- TiIr(010) slab (space group Cmcm), 12.2 Å thick film: HSE06 DOS near E_F (about ±0.4 eV) 0.589 states/eV per atom
- ordered FeCo2In0.75Ga0.25 (space group Pm-3m): OFR2 DOS near E_F (about ±0.4 eV) 0.529 states/eV per atom, near-E_F spin polarization -14.82 %, maximum atom-resolved spin moment 2.924 μB
- Heusler MnCo2Sn: PBEsol DOS near E_F (about ±0.4 eV) 0.443 states/eV per atom, near-E_F spin polarization 48.23 %, maximum atom-resolved spin moment 3.132 μB, magnetocrystalline anisotropy per atom (positive favours an easy axis over an easy plane) 0.000 meV per atom, MAE density (easy axis if positive) 0.000 MJ/m³, orbital magnetic moment μ_L of the most magnetic species 0.019 μB [experimental value: ordered moment = 3.6 μB (L2_1, for Mn)]
- RbNiInCl6 (space group P312), neutral In interstitial, 27-atom cell, from the pure elements: r2SCAN+rVV10 (remark: doubtful: it includes the strain energy of another functional's geometry) E_f 1.00 eV